formula	system	method	remark	result
GeCl4 adsorbed on α-quartz SiO2(0001) with 9.7 geminal silanols per nm²	coverage 0.70 per nm², intact	HSE06-D3//r2SCAN+rVV10	the same calculation in r2SCAN+rVV10 missed its lab check	E_ads (negative for stable adsorption) -0.44 eV
SiH3(NMe2) adsorbed on hydroxylated monoclinic HfO2(001), with 7.6 bridging OH per nm²	coverage 0.95 × 10¹⁴ cm⁻², molecular state	HSE06-D3//r2SCAN+rVV10	not checked against measurements; partly dissociated, with a bond stretched by over 18%	E_ads (negative for stable adsorption) -1.09 eV
H2S bound to hydroxylated α-Al2O3(0001), areal density of bridging OH 15.3/nm²	coverage 0.73 × 10¹⁴ cm⁻², molecular state	RPA@PBEsol//r2SCAN+rVV10	not checked against measurements	E_ads (negative for stable adsorption) -0.26 eV
HfI4 adsorbed on Si(100)-(2×1), with one Cl on each dimer atom	coverage 0.85 per nm², intact	r2SCAN+rVV10	not checked against measurements; at best metastable, as a reacted form is lower in r2SCAN+rVV10	E_ads (negative for stable adsorption) -0.43 eV
MoO2Cl on Mo(110) with 16.9 preadsorbed Si atoms per nm²	lateral cell area: 1.12 nm²	optB88-vdW//rev-vdW-DF2	the same calculation in rev-vdW-DF2 missed its lab check on clean surfaces	adsorption energy (negative values indicate binding) -3.81 eV
Ru(EtCp)(dmpd) adsorbed on Ru(0001) precovered with 10.1 H per nm²	1.59 nm² cell, dmpd: 2,4-dimethylpentadienyl	RPBE//rev-vdW-DF2	the same calculation in rev-vdW-DF2 missed its lab check on clean surfaces; the search may have missed a lower arrangement of the layer	adsorption energy (negative values indicate binding) 0.53 eV; shift in adsorption energy vs. the clean surface (positive if weaker) -0.10 eV
bis(1-dimethylamino-2-methyl-2-propoxo)nickel adsorbed on bare Cu(111)	coverage 0.67 per nm², intact	vdW-DF2	the same calculation in r2SCAN+rVV10 missed its lab check; partly dissociated, with a bond stretched by over 18%	E_ads (negative for stable adsorption) -0.78 eV
NO precursor or reactant on an unpassivated β-Ga2O3(010) surface	coverage 0.73 × 10¹⁴ cm⁻², molecular state	RPBE-D3//r2SCAN+rVV10	not checked against measurements; the surface is metastable, as it has a lower form; a bond of the surface opens	E_ads (negative for stable adsorption) -0.43 eV
Cl2 adsorbed on hydroxylated hexagonal La2O3(0001) with 10.0 OH per nm²	coverage 0.83 × 10¹⁴ cm⁻², molecular state	RPBE-D3//r2SCAN+rVV10	not checked against measurements; one of several forms of this termination; the surface is metastable, as it has a lower form; at best metastable, as a reacted form is lower in r2SCAN+rVV10; a bond of the surface opens	E_ads (negative for stable adsorption) -0.84 eV
HCl on Al/Rh-terminated RhAl(110)	-	r2SCAN+rVV10//rev-vdW-DF2	the same calculation in rev-vdW-DF2 missed its lab check; some starts fell apart, so it may be short-lived	adsorption energy (negative values indicate binding) -0.26 eV
PH3 adsorbed on GaN(0001), with OH on three in four of the top Ga atoms and H2O on the rest	coverage 0.95 per nm², intact	ωB97M-V//r2SCAN+rVV10	not checked against measurements; the slab has an unscreened polarization field; the surface is metastable, as it has a lower form	E_ads (negative for stable adsorption) -0.27 eV
W(110) with adsorbed AlHBr2	-	rev-vdW-DF2	this method missed its lab check; some starts fell apart, so it may be short-lived	adsorption energy (negative values indicate binding) -2.99 eV; ΔEf (vs. Al(s), HBr(g), H2(g)) -4.64 eV
BF3/anatase TiO2(101) adsorption system with a bare substrate	coverage 0.86 × 10¹⁴ cm⁻², molecular state	RPBE-D3//r2SCAN+rVV10	not checked against measurements	E_ads (negative for stable adsorption) -0.66 eV
AlH(CH3)2 on the Al-terminated (110) surface of Al3Ti	-	optB88-vdW//rev-vdW-DF2	the same calculation in rev-vdW-DF2 missed its lab check; some starts fell apart, so it may be short-lived	adsorption energy (negative values indicate binding) -1.43 eV; ΔEf (vs. Al(s), CH4(g), H2(g)) 0.18 eV
SiClF3 on the Si-terminated (10-12) surface of TaSi2	-	r2SCAN+rVV10//rev-vdW-DF2	the same calculation in rev-vdW-DF2 missed its lab check	adsorption energy (negative values indicate binding) -0.31 eV; formation energy relative to HF(g), SiH4(g), HCl(g) and H2(g) -5.29 eV
SiCl2I2 on the Si-terminated (111) surface of NiSi2	-	RPBE//rev-vdW-DF2	the same calculation in rev-vdW-DF2 missed its lab check	adsorption energy (negative values indicate binding) 0.30 eV; formation energy relative to HCl(g), SiH4(g), HI(g) and H2(g) -2.19 eV
IrH(PF3)4 adsorbed on Ir(111) precovered with 5.0 P per nm²	1.61 nm² cell	rev-vdW-DF2	this method missed its lab check on clean surfaces	adsorption energy (negative values indicate binding) -0.57 eV
Al(C2H5)2I on Al/Sc-terminated Al3Sc(111)	-	RPBE//rev-vdW-DF2	the same calculation in rev-vdW-DF2 missed its lab check; an adsorbate has partly split; some starts fell apart, so it may be short-lived	adsorption energy (negative values indicate binding) -0.68 eV; ΔE_form (ref. Al(s), CH4(g), HI(g), H2(g)) 1.55 eV
AlMe2Cl adsorbed on β-Si3N4(0001) with 6.0 OH and 6.0 NH per nm²	coverage 0.67 × 10¹⁴ cm⁻², molecular state	RPA@PBEsol//r2SCAN+rVV10	not checked against measurements; counts from the monomer, though the vapour can be largely dimers; the surface is metastable, as it has a lower form; a bond of the surface opens	E_ads (negative for stable adsorption) -1.37 eV